First-principles data

SrCu₂Ge₂ [I4/mmm] by GGA-PBEsol => computed energy band gap 0.0 eV
Zr₃NiO [Cmcm] by HSE => computed energy band gap 0.0 eV